DFT results

With ωB97X-D3(BJ), we obtain for gaseous c-C5F8⁻ (doublet, anion of: octafluorocyclopentene) a lowest Hirshfeld spin population on a single C atom of 0.01 and a maximum Hirshfeld atomic spin population for C of 0.36. Calculations on gaseous 2-C4F8⁺ (doublet, cation of: (E)-octafluoro-2-butene) with ωB97X-D3(BJ) yield a lowest Hirshfeld spin population on a single C atom of 0.01 and a maximum Hirshfeld atomic spin population for C of 0.33.